Calculated properties

At the r2SCAN+D3(BJ)+SOC level, a (001)-oriented orthorhombic LaPdIn2 surface (space group Cmcm, #63) (11.2 Å film) shows an electron work function of 3.89 eV.

At the rVV10 level, a 2D sheet of rhombohedral RhMn3Te8 (space group R-3m, #166) (2 layers) shows a density of states within about 0.2 eV of the Fermi energy of 0.419 states/eV per atom, a spin polarization P close to the Fermi level of 15.21 % and a largest local spin magnetic moment μ_spin of 3.065 Bohr magnetons.

According to TM, a neutral iridium monovacancy (V_Ir) in cubic YIrZn4 (space group F-43m, #216) (24-atom cell, from the pure elements) (remark: doubtful: it includes the strain energy of another functional's geometry) has a defect formation enthalpy ΔH_f of 3.18 eV.

According to PBEsol, a (11-20)-oriented trigonal BaCuTeO6 surface (space group P312, #149) (7.7 Å film) has an electron work function of 6.70 eV.

At the PBEsol level, a (110)-oriented tetragonal TaCu2Al surface (space group P4mm, #99) (9.9 Å film) shows an electron work function of 4.44 eV.

According to HSE06, the (010) surface of Rb2CaZn2S4 (space group C2/m) (7.9 Å film) has a computed VBM–CBM gap of 2.46 eV.

At the MS-PBEl level, a (001)-oriented tetragonal Cs2MgCl4 surface (space group I4/mmm, #139) (8.4 Å film) shows an ionization potential of 5.65 eV.

According to HSE06, monoclinic Cu4Mg2TiSnS2Te6 (space group Cm, #8) has a ρ_calc of 5.014 g/cc, a mean nearest-neighbor separation of 2.455 Å, a lattice constant a of 11.80 Å, a b-axis lattice constant of 8.544 Å, a c-axis length of 8.532 Å and a β (conventional cell) of 90.65 degrees.

At the HSE06 level, carbon at the nitrogen position (C_N) in monoclinic CsBiN (space group C2/m, #12) (1 in 8) (remark: doubtful: it includes the strain energy of another functional's geometry) shows a substitution energy of -0.92 eV.

According to r2SCAN, a (10-10)-oriented rhombohedral NiGaF6 surface (space group R-3, #148) (4.2 Å film) (remark: doubtful) has a magnetic moment of 0.29 μB/atom.

According to MACE-MPA-0 (machine-learned potential), neutral antisite selenium on the sulfur sublattice (Se_S) (site 3 of 3) in triclinic GaAsS3Se (space group P1, #1) (36-atom cell, from the pure elements) has a defect formation enthalpy ΔH_f of 0.06 eV.

According to r2SCAN, a (001)-oriented tetragonal BaRh4Sn6 surface (space group I-42m, #121) (14.4 Å film) has a density of states within about 0.2 eV of the Fermi energy of 0.422 states/eV per atom.

According to PBEsol, cadmium at the magnesium position (Cd_Mg) (8-fold site) in hexagonal Mg5Au3 (space group P63/mcm, #193) (1 in 20) (remark: doubtful) has a density of states within about 0.4 eV of the Fermi energy of 0.326 states/eV per atom.

According to r2SCAN+rVV10, Ni substituting for Pt (site 1 of 2) in Pt3Al (space group I4/mcm) (1 in 24) has a density of states within about 0.4 eV of the Fermi energy of 0.522 states/eV per atom.

According to PBEsol, arsenic at the silicon position (As_Si) in cubic TaIrSi (space group F-43m, #216) (1 in 16) (remark: doubtful: the moment doesn't fit the electron count, so bands are partly filled on this k-mesh) has a net spin magnetisation per cell of 0.510 Bohr magnetons and a largest local spin magnetic moment μ_spin of 0.024 Bohr magnetons.

According to r2SCAN, hexagonal Ba2Au2SnAs (space group P-6m2, #187) has a computed VBM–CBM gap of 0.00 eV.